1. orthorhombic B4N3P (Amm2, no. 38), neutral P vacancy (V_P), supercell size: 64 atoms: DFT-LDA (remark: doubtful: the moment doesn't fit the electron count, so bands are partly filled on this k-mesh) total magnetization of the cell 0.891 μ_B, maximum local spin moment 0.125 μ_B
2. Ga2SeS, I dopant on a Se site (I_Se) in a sheet, 1 of 8 replaced: r2SCAN+D4 total magnetization of the cell 1 μ_B, maximum local spin moment 0.129 μ_B
3. Li2O (Pnma), Pd substituting for Li (3-fold site), 6.25% Pd: MGGAC total magnetization of the cell 0.999 μ_B, maximum local spin moment 0.780 μ_B
4. Cu3N (Pm-3m), Cr substituting for Cu, 2.08% Cr: DFT (PBEsol) (remark: doubtful: the moment doesn't fit the electron count, so bands are partly filled on this k-mesh) total magnetization of the cell 4.625 μ_B, maximum local spin moment 2.965 μ_B
5. monoclinic CuZnF5 (C2/c, no. 15), Cl dopant on a F site (Cl_F) (site 1 of 3), 1 of 20 replaced: r2SCAN meta-GGA (remark: not the ground state) total magnetization of the cell 7.996 μ_B, maximum local spin moment 1.224 μ_B
6. triclinic Tl3TiOF5 (P1, no. 1), Sb dopant on a Ti site (Sb_Ti), 1 of 4 replaced: DFT (PBEsol) total magnetization of the cell 1 μ_B
7. FeCl4 (Cmmm), neutral Fe interstitial, 30-atom cell: BEEF-vdW (remark: doubtful: the moment doesn't fit the electron count, so bands are partly filled on this k-mesh) total magnetization of the cell 4.743 μ_B, maximum local spin moment 3.772 μ_B
8. tetragonal magnesium dicarbide (P4_2/mnm, no. 136), Re dopant on a Mg site (Re_Mg), 1 of 16 replaced: DFT (PBEsol) total magnetization of the cell 1 μ_B